Simulation summary

[r2SCAN ΔSCF] a-InGaZnO (In:Ga:Zn = 5:1:3), O atom (neighbours In at 2.10 Å (which has 5 O), In at 2.11 Å (6 O), In at 2.15 Å (6 O)), pristine structure from quench run 1 (remark: not checked against measurements; a learned potential made the glass): core-level O 1s binding-energy shift (relative to its element's mean in the defect-free film) = -0.60 eV
[r2SCAN ΔSCF] InGaZnO4 with an amorphous structure, O atom (neighbours Ga at 1.87 Å (which has 5 O), Ga at 1.91 Å (4 O), In at 2.19 Å (5 O), In at 2.38 Å (6 O)), pristine structure from quench run 3 (remark: not checked against measurements; a learned potential made the glass): core-level O 1s binding-energy shift (relative to its element's mean in the defect-free film) = 0.64 eV
[HSE06 ΔSCF on r2SCAN+rVV10 geometries] α-cristobalite SiO2(101) slab terminated by 2.4 Me3SiO and 2.4 OH groups per nm² of surface, O atom (in C2H4O2; bonded to C, and to Si of the surface; accepting an H bond from O) of reacted acetic acid (turned into C3H7O2 (with CH3 from the slab, on Si)), θ = 0.61 nm⁻² (remark: not checked against measurements; one of several forms of this termination; other products may be lower): core-level O 1s binding-energy shift (relative to O bonded to C in gaseous AcOH) = -1.35 eV
[r2SCAN ΔSCF] a-InGaZnO (In:Ga:Zn = 2:1:3), O atom (neighbours Ga at 1.92 Å (which has 5 O), Zn at 1.98 Å (5 O), Zn at 1.98 Å (4 O), Ga at 2.14 Å (4 O); 2.7 Å from the defect) at an O vacancy (charge 0; the missing O was bonded to 1 In, 1 Ga and 2 Zn; nearest metals Ga at 1.7 Å, In at 1.9 Å, Zn at 2.0 Å, Zn at 2.6 Å and Ga at 2.8 Å) (remark: not checked against measurements; a learned potential made the glass; it may ionize in a larger cell): core-level O 1s binding-energy shift (relative to its element's mean in the defect-free film) = -0.15 eV
[PBEsol ΔSCF on r2SCAN geometries] anatase TiO2 (I4_1/amd), aluminum–hydrogen defect pair (Al_Ti–H_i), charge 0, atom: O with 2 Ti at 1.90 to 1.91 Å and 1 Al at 1.91 Å, 1.9 Å from the defect (remark: such values missed their lab check): core-level O 1s binding-energy shift (relative to the perfect crystal) = -0.05 eV
[r2SCAN ΔSCF] wurtzite ZnO, copper–vacancy defect pair (Cu_Zn–V_O), charge -1, atom: O with 3 Zn at 1.95 Å and 1 Cu at 2.16 Å, 2.2 Å from the defect (remark: such values missed their lab check): core-level O 1s binding-energy shift (relative to the perfect crystal) = -0.91 eV, initial-state part of the O 1s shift (relative to the perfect crystal) = -0.75 eV, final-state (screening) part of the O 1s shift (relative to the perfect crystal) = -0.16 eV
[HSE06 ΔSCF on r2SCAN geometries] cubic Y2O3 (Ia-3), F on O's site next to a vacancy of Y, charge -2, on the Y site with 6 O at 2.28 Å, atom: O with 3 Y at 2.13 to 2.24 Å, 2.6 Å from the defect (remark: such values missed their lab check): core-level O 1s binding-energy shift (relative to the perfect crystal) = -1.33 eV
[HSE06 ΔSCF on r2SCAN geometries] a-InGaZnO (In:Ga:Zn = 5:1:6), O atom (neighbours Zn at 1.94 Å (which has 4 O), Zn at 2.01 Å (5 O), Zn at 2.04 Å (4 O), In at 2.05 Å (4 O)), pristine structure from quench run 4 (remark: not checked against measurements; a learned potential made the glass): core-level O 1s binding-energy shift (relative to its element's mean in the defect-free film) = 0.27 eV